Simulation summary

| formula | symmetry | method | elastic constant C44 [GPa] | elastic constant C55 [GPa] | elastic constant C66 [GPa] | elastic constant C15 [GPa] | elastic constant C25 [GPa] | elastic constant C35 [GPa] |
|---|---|---|---|---|---|---|---|---|
| Sr2S2O7 | Cm | DFT-r2SCAN | 38.4 | 29.7 | 7.6 | 3.8 | 14.1 | 8.4 |